First-principles data

Crystal, Space group, Case, Theory, Remark, Formation energy relative to that of off-center B on W's site [eV], "Formation energy relative to that of B's most stable site (extreme W-rich limit, where a native defect costs no energy) [eV]", "Formation energy relative to that of B's most stable site (extreme Si-rich limit, where a native defect costs no energy) [eV]", Formation energy relative to that of B's most stable site (chemical potentials midway between their two extremes) [eV]
Si2W, I4/mmm, "(B_i + V_W) complex, in a hole beside the vacant site", DFT (PBEsol), not checked against measurements, -0.32, 7.47, 0.00, 3.53